Within vdW-DF-cx, the (101̄0) surface plane of Mg₂Ag₃In (space group P3̄m1) (film 16.2 angstroms in thickness) is found to have an electronic density of states near the Fermi level (within about 0.2 eV) of 0.306 states/eV per atom.
Within HSEsol, Ta4W3 (space group Cm) is found to have an electronic density of states near the Fermi level (within about 0.2 eV) of 0.627 states/eV per atom.
Vanadium-site Mn (Mn_V) in HfTi₃VN₅ (space group R3m) (on 1 of 4 sublattice sites) was studied in r²SCAN (remark: doubtful: the cells may be in different spin or electronic states, so their differences needn't come from the stated change), where its unit-cell parameter a equals 3.056 Å, its cell length c equals 36.85 Å, its average distance from the dopant site to its 6 nearest neighbors equals 2.178 Å and its relative change in mean atomic volume equals 1.777 %.
The (101) surface plane of HfTa₅Mo₄ (space group P4/mmm) (film 12.6 angstroms in thickness) was studied in r2SCAN+SOC, where its electronic density of states near the Fermi level (within about 0.2 eV) equals 0.929 states/eV per atom.